LDA gives the 16-formula-unit cell of α-PbO2-phase TiO2 containing 1 La and 1 V in place of Ti atoms (most stable of the configurations tested, unstressed) (remark: the same calculation in r2SCAN+rVV10 missed its lab check; the rutile cell is partly reconstructed; the rutile cell can't hold a distortion that may lower it; the α-PbO2-type cell is partly reconstructed; these methods wrongly put other TiO2 phases below rutile; the α-PbO2-type cell's phonons weren't tested) an E_rel (rutile reference) of -52.6 meV per formula unit.